Q: What does r²SCAN give for a dangling bond on a Ga atom bonded to three N, with O added, near the interface of Al2SiO5 on GaN(0001) (0.8 Å into the GaN from interface 1, the Ga face, (0001), of GaN against Al2SiO5) (remark: one site in one model; the site was built around H, so may be tight; a lower structure may be missing; the passivant also bonds to other atoms; includes a wider rearrangement of the stack; not checked against measurements)?
A: The binding energy of O relative to a free O atom (positive if bound), charge state 0 before and after binding is 4.39 eV, the binding energy of O relative to a free O atom (positive if bound), charge state -1 before and after binding is 6.68 eV, the energy gain on capture of a neutral O atom from vacuum (Fermi level at the centre of the GaN gap, positive if exothermic) is 3.91 eV and the O binding energy relative to the gas-phase atom (positive when bound, electron chemical potential at the GaN CBM) is 6.14 eV.

Task: estimate the r²SCAN result for an N vacancy with added O near the interface of Si3N4 on Si(001) (2.1 Å into the amorphous Si3N4 from interface 1) (remark: one site in one model; not checked against measurements).
Answer: binding energy of O relative to a free O atom (positive if bound), charge state 0 before and after binding 7.94 eV

Q: What does r²SCAN give for a Ge dangling bond (Ge_3≡Ge•) with added O near the GeO2/Ge(001) interface (1.4 Å into the Ge from interface 2) (remark: one site in one model; the site was built around H, so may be tight; a lower structure may be missing; the passivant also bonds to other atoms; not checked against measurements)?
A: The binding energy of O relative to a free O atom (positive if bound), charge state -1 before and after binding is 4.94 eV, the binding energy relative to an isolated O atom with the Fermi level at the Ge valence band maximum (positive = bound) is 4.94 eV, the dissociation energy to release a free O atom with the Fermi level at midgap of Ge (positive if bound) is 4.94 eV and the dissociation energy to release a free O atom with the Fermi level at the CBM of Ge (positive if bound) is 4.94 eV.

Task: estimate the HISS result for a Si dangling bond (backed by three Si) with added O near the interface of HfO2 on Si(001) (0.7 Å into the Si from interface 2, the lower (001) face of Si against HfO2) (remark: one site in one model; the site was built around H, so may be tight; a lower structure may be missing; the passivant also bonds to other atoms; not checked against measurements).
Answer: binding energy of O relative to a free O atom (positive if bound), charge state -1 before and after binding 7.54 eV, binding energy relative to an isolated O atom with the Fermi level at the Si valence band maximum (positive = bound) 7.20 eV, dissociation energy to release a free O atom with the Fermi level at midgap of Si (positive if bound) 7.54 eV and dissociation energy to release a free O atom with the Fermi level at the CBM of Si (positive if bound) 7.54 eV